Computed values

sodium nickel oxide (space group No. 63) (antiferromagnetic order between adjacent (001) planes) was studied in PBEsol, where its crystal density equals 4.798 g cm⁻³ and its average nearest-neighbor distance equals 2.007 Å. Measurements on NaNiO2 (monoclinic low-temperature form, C2/m) find a density of 4.72 g/cm³.